{"compound": "Rh(001) on LiGaO2(010) (β-NaFeO2 structure)", "method": "r2SCAN+rVV10 with HSE06 band edges", "barrier height ΦBn [eV]": 1.75}
{"compound": "bilayer with BiOI on top of MoSeS", "method": "HSE06 with r2SCAN's spin-orbit shift", "computed bandgap of MoSeS [eV]": 1.94, "computed bandgap of BiOI [eV]": 2.01}
{"compound": "cubic Si(111)/orthorhombic SrGd₂O₄(001) heterojunction", "method": "r2SCAN+rVV10 with HSE06 band edges", "remark": "4f levels left out", "valence band offset of Si with respect to SrGd₂O₄ [eV]": 2.14, "conduction band offset of Si with respect to SrGd₂O₄ [eV]": -1.83}
{"compound": "fcc Pt(111) on top of orthorhombic Si₂CN₄(100)", "method": "r2SCAN+rVV10 with HSE06 band edges", "remark": "this method failed a lab check: a barrier's change between two metals on one substrate", "barrier height ΦBn [eV]": 3.68, "barrier height ΦBp [eV]": 2.08}
{"compound": "Fm-3m Pt(100) on Cmc21 Rb2Se3(010)", "method": "r2SCAN+rVV10", "remark": "this method failed a lab check: work of separation", "work of separation [J/m2]": 1.72}
{"compound": "bilayer with PbI₂ on top of In2Se3-oct", "method": "HSE06 with r2SCAN's spin-orbit shift", "computed bandgap of In₂Se₃-oct [eV]": 1.50, "computed bandgap of PbI₂ [eV]": 2.54}
{"compound": "cubic GeTe(111) covered by tetragonal TaO₂(110)", "method": "r2SCAN+rVV10", "shortest film–substrate distance [Å]": 2.69, "interface dipole potential [eV]": -0.820}
{"compound": "cubic GaAs(110) covered by cubic K₂PdCl₆(110)", "method": "r2SCAN+rVV10", "work of separation [J/m2]": 0.620, "shortest film–substrate distance [Å]": 2.23, "interface dipole potential [eV]": 1.14}
{"compound": "Pca21 ZrO2(100) on Fm-3m KI(100)", "method": "r2SCAN+rVV10 with HSE06 band edges", "valence band offset of ZrO₂ with respect to KI [eV]": -1.52, "conduction band offset of ZrO₂ with respect to KI [eV]": -0.726}
{"compound": "hexagonal Zr₅Al₃C(10-10) on top of cubic GaP(100)", "method": "r2SCAN+rVV10 with HSE06 band edges", "remark": "this method failed a lab check: a barrier's change between two metals on one substrate", "barrier height ΦBn [eV]": 0.998, "barrier height ΦBp [eV]": 1.21}
{"compound": "orthorhombic Cs₂S₃(010)/kesterite Cu₂ZnSnS₄(100) heterojunction, fit 2", "method": "r2SCAN+rVV10 with HSE06 band edges", "valence band offset of Cs₂S₃ with respect to Cu₂ZnSnS₄ [eV]": -0.0535, "conduction band offset of Cs₂S₃ with respect to Cu₂ZnSnS₄ [eV]": 1.03}
{"compound": "tetragonal Sr₂ZnN₂(001) covered by cubic CoSi(100)", "method": "r2SCAN+rVV10", "shortest film–substrate distance [Å]": 1.74, "interface dipole potential [eV]": 3.05}
{"compound": "P-3m1 Rb2PtC2(11-20) on R-3c Al2O3(01-12)", "method": "r2SCAN+rVV10 with HSE06 band edges", "valence band offset of Rb₂PtC₂ with respect to Al₂O₃ [eV]": 3.34, "conduction band offset of Rb₂PtC₂ with respect to Al₂O₃ [eV]": -3.37}
{"compound": "hexagonal Nb₃Te₄(10-10) covered by bcc Nb(110)", "method": "r2SCAN+rVV10", "work of separation [J/m2]": 2.21, "shortest film–substrate distance [Å]": 2.66, "ΔΦ (Nb relative to Nb₃Te₄) [eV]": -0.00862}
{"compound": "cubic InP(111)A covered by antifluorite Be₂C(111), fit 2", "method": "r2SCAN+rVV10", "work of separation [J/m2]": 0.666, "shortest film–substrate distance [Å]": 2.44, "interface dipole potential [eV]": -0.445}
{"compound": "orthorhombic Ag₂SeO₄(011)/half-Heusler VFeSb(110) heterojunction", "method": "r2SCAN+rVV10 with HSE06 band edges", "valence band offset of Ag₂SeO₄ with respect to VFeSb [eV]": -0.208, "conduction band offset of Ag₂SeO₄ with respect to VFeSb [eV]": 0.381}
{"compound": "orthorhombic PtGeSe(010)/tetragonal PbTiO₃(210) heterojunction", "method": "r2SCAN+rVV10 with HSE06 band edges", "valence band offset of PtGeSe with respect to PbTiO₃ [eV]": 0.663, "conduction band offset of PtGeSe with respect to PbTiO₃ [eV]": -1.30}
{"compound": "hexagonal MoTe₂(0001) covered by tetragonal BiOF(001)", "method": "r2SCAN+rVV10", "work of separation [J/m2]": 0.338, "shortest film–substrate distance [Å]": 3.21, "interface dipole potential [eV]": 0.0192}
{"compound": "paraelectric BaAl₂O₄(0001) covered by zinc-blende AlSb(111)A, fit 2", "method": "r2SCAN+rVV10", "work of separation [J/m2]": 1.51, "shortest film–substrate distance [Å]": 1.80, "interface dipole potential [eV]": 3.21}
{"compound": "Ca/SiGe(110) Schottky junction", "method": "r2SCAN with HSE06 band edges", "barrier height ΦBn [eV]": 0.618, "barrier height ΦBp [eV]": 0.417}
{"compound": "cubic InP(100) covered by orthorhombic Cs₂Se₃(010)", "method": "r2SCAN+rVV10", "work of separation [J/m2]": 0.520, "shortest film–substrate distance [Å]": 2.74, "interface dipole potential [eV]": -2.60}
{"compound": "a-B₀.₈Ba₀.₂O₁.₀₂N₀.₂₅ on top of 4H-SiC", "method": "DFT-r2SCAN", "remark": "a learned potential made the glass", "density of the insulating layer [g/cc]": 2.77, "ε∞ of the gate dielectric": 2.46}
{"compound": "cubic Ge(111) covered by cubic Na₂S(111)", "method": "r2SCAN+rVV10", "work of separation [J/m2]": 0.454, "shortest film–substrate distance [Å]": 2.42, "interface dipole potential [eV]": -2.91}
{"compound": "I4/mmm Sr4P2O(001) on Pm-3m BaSnO3(100)", "method": "r2SCAN+rVV10", "work of separation [J/m2]": 1.97, "shortest film–substrate distance [Å]": 2.53, "interface dipole potential [eV]": -0.296}
{"compound": "cubic BaSnO₃(100) covered by tetragonal SrHCl(001), fit 2", "method": "r2SCAN+rVV10", "work of separation [J/m2]": 0.356, "shortest film–substrate distance [Å]": 2.80, "interface dipole potential [eV]": -0.116}
{"compound": "Pm-3m PrCd(110) on P3121 BeF2(01-11), fit 2", "method": "r2SCAN+rVV10", "remark": "this method failed a lab check: work of separation", "work of separation [J/m2]": 0.852}
{"compound": "Sc₅Ti₃N₈", "space_group": "#166", "method": "DFT-r2SCAN", "atomic volume [Å^3/atom]": 11}
{"compound": "BaGe0.5Sn0.5O3/SrTi0.5Hf0.5O3 heterojunction grown on BaGe0.5Sn0.5O3(001)", "method": "a dielectric-dependent hybrid + SOC", "remark": "this method failed a lab check: barrier for electrons", "conduction band offset of SrTi0.5Hf0.5O3 with respect to BaGe0.5Sn0.5O3 [eV]": 2.64}
{"compound": "monoclinic Ga₂O₃(100) covered by monoclinic Y₂GeO₅(10-1)", "method": "r2SCAN+rVV10", "work of separation [J/m2]": 0.906, "shortest film–substrate distance [Å]": 1.94, "interface dipole potential [eV]": -0.308}
{"compound": "hexagonal Ru(10-10) covered by cubic SrMg(100), fit 4", "method": "r2SCAN+rVV10", "work of separation [J/m2]": 3.23, "shortest film–substrate distance [Å]": 2.52, "ΔΦ (SrMg relative to Ru) [eV]": -1.40}
{"compound": "Cmcm FeAl6(100) on F-43m YNiBi(110)", "method": "r2SCAN+rVV10", "shortest film–substrate distance [Å]": 2.36, "interface dipole potential [eV]": 0.285}
{"compound": "cubic InP(111)A covered by rhombohedral Al₂O₃(0001), fit 2", "method": "r2SCAN+rVV10", "work of separation [J/m2]": 1.12, "shortest film–substrate distance [Å]": 2.36, "interface dipole potential [eV]": -0.694}